| crystal | space group | method | remark | result |
|---|---|---|---|---|
| NaCoNbS3 | P21/m | DFT-r2SCAN | - | Vzz at the Na nucleus 0.62 ×10²¹ V/m²; EFG asymmetry parameter η at the Na site 0.36; absolute value of the nuclear quadrupole coupling constant of sodium 1.56 MHz; highest ν_NQR(Na) 0.797 MHz; Vzz at the Co nucleus 4.27 ×10²¹ V/m²; EFG asymmetry parameter η at the Co site 0.55 |
| cubic Cs2BaCdI6 | Fm-3m | r2SCAN+rVV10 | - | volume 49.0 Å³/atom |
| monoclinic Co4Ni2Rh3 | C2/m | DFT-r2SCAN | - | mean atoms-in-molecules (AIM) charge on Co 0.24 e; mean atoms-in-molecules (AIM) charge on Ni 0.00 e; mean atoms-in-molecules (AIM) charge on Rh -0.32 e |
| orthorhombic MgCoPdO4 | Imma | r2SCAN+U | - | electron effective mass along a 0.77 mₑ; electron m* (∥ b) 0.78 mₑ; me* along c 0.85 mₑ |
| Li8HfO6 | R-3 | DFT-r2SCAN | - | in-plane (ab) electron effective mass 1.7 mₑ; me* along c 5.1 mₑ |
| rhombohedral BaPbF6 | R-3m | DFT-r2SCAN | - | 2p orbital population per F atom (occupied states) 5.6; centre of gravity of the occupied F 2p states with respect to the top of the valence band -1.25 eV |
| CaAuAs | P63/mmc | DFT-r2SCAN | metallic, and in good metals electrons carry most of the heat | Pugh ratio (K/G) 2.15; longitudinal wave velocity 3.81 km/s; transverse speed of sound 2.04 km/s; average acoustic velocity 2.28 km/s; Debye temperature (ΘD) 241 K; minimum lattice thermal conductivity 0.55 W/(m·K) |
| monoclinic Sr2Bi2O2S3 | C2/m | DFT-r2SCAN | - | bulk modulus 49 GPa |
| Cs2AgCl5 | I4mm | r2SCAN with spin–orbit coupling | - | valence-band spin splitting 5 meV; VB spin-splitting coefficient α 0.07 eV Å; CB spin splitting 4 meV |
| orthorhombic ordered SnSe0.5S1.5 | Pmn21 | r2SCAN+rVV10 | - | Pugh ratio (K/G) 1.58; longitudinal wave velocity 3.64 km/s; transverse speed of sound 2.13 km/s; average acoustic velocity 2.36 km/s; Debye temperature (ΘD) 244 K; minimum lattice thermal conductivity 0.53 W/(m·K) |
| monoclinic Sr4Cu2Al3 | C2/m | DFT-r2SCAN | metallic, and in good metals electrons carry most of the heat | Pugh ratio (K/G) 1.83; longitudinal wave velocity 3.71 km/s; transverse speed of sound 2.09 km/s; average acoustic velocity 2.32 km/s; Debye temperature (ΘD) 227 K; minimum lattice thermal conductivity 0.47 W/(m·K) |
| Ba3Ag4In2 | C2/m | DFT-r2SCAN | - | heat of formation -0.34 eV per atom |
| orthorhombic Ni2Cu5Ga | Pbam | DFT-r2SCAN | - | 3d orbital population per Ni atom (occupied states) 9.0; occupied Ni 3d band centre relative to EF -1.73 eV; 3d orbital population per Cu atom (occupied states) 9.8; occupied Cu 3d band centre relative to EF -3.15 eV; 4s orbital population per Ga atom (occupied states) 1.3; occupied Ga 4s band centre relative to EF -7.48 eV |
| monoclinic Y6AgIn3 | P21/m | DFT-r2SCAN | - | volume 27.3 Å³/atom |
| orthorhombic Y6Ni2Cu | Immm | DFT-r2SCAN | - | Ni–Ni nearest-neighbor distance 2.27 Å; dNN(Y–Ni) 2.72 Å; dNN(Y–Cu) 2.96 Å |
| tetragonal V2Pd9Bi | P4/mmm | DFT-r2SCAN | - | heat of formation -0.25 eV per atom |